Within DD-PBE0 on HSE06 geometries, N on O's site next to Ti on Hf's site in HfO2 [Pca21] (charge 0, spin 1/2, on the O site with 3 Hf at a mean 2.10 Å, about C1 symmetry, nucleus: O with 3 Hf at 2.02 to 2.16 Å, 2.69 Å from the atom with the most spin) (remark: this charge is never the stable one; the electron may be partly the host's own) is found to have a ¹⁷O A_iso of -11.8 MHz, an anisotropic ¹⁷O hyperfine coupling constant b (A∥ = a + 2b) of -6.42 MHz, a ¹⁷O quadrupolar coupling constant C_Q of 1.78 MHz and an integrated spin magnetization in the atom's Voronoi volume of 0.037 electrons. Within DD-PBE0 on HSE06 geometries, Au on Al's site in alpha-Al2O3 [R-3c] (charge 0, spin 1, about C3 symmetry, nucleus: O with 3 Al at 1.84 to 2.00 Å and 1 Au at 2.16 Å, 2.16 Å from the atom with the most spin, mean of 3 alike) is found to have a ¹⁷O A_iso of -38.0 MHz, an anisotropic ¹⁷O hyperfine coupling constant b (A∥ = a + 2b) of -15.2 MHz, a ¹⁷O quadrupolar coupling constant C_Q of 2.84 MHz and an integrated spin magnetization in the atom's Voronoi volume of 0.164 electrons.